1. tetradymite-type Sb2SeTe2, element: Sb: r2SCAN+rVV10, harmonic root-mean-square displacement of Sb along one axis at 298 K by r2SCAN 0.123 Å